{"compound": "uncovered (0001) surface of the hexagonal phase of La2O3", "system": "ordered monolayer of the phosphonic acid C8H19O3P (R-PO(OH)2 → RPO3H* + H*, R = octyl, H* on a surface anion), grafting density 4.99 molecules/nm², 2 per simulation cell", "method": "optB88-vdW on rev-vdW-DF2 geometries", "remark": "not checked against measurements; protons moved, so the layer isn't quite the equation's product; includes a rearrangement of the surface", "ΔE_rxn per molecule (vs uncoated surface + gas, negative if favourable) [eV]": -3.35}